First-principles data

* Al(CH₃)₂F* → Al(CH₃)₂* + F* on Al/Rh-terminated RhAl(110): rev-vdW-DF2 Al-F distance in the transition state (breaking bond) 3.19 Å, magnitude of the transition state's imaginary frequency (rigid slab) 47 cm-1, net Bader charge on the adsorbate in the transition state -0.29 e, zero-point correction to the forward barrier -0.06 eV